DFT results

Ge3SiO8 (space group Immm, No. 71) | SevenNet-0 (machine-learned potential) | volume 9 Å³/atom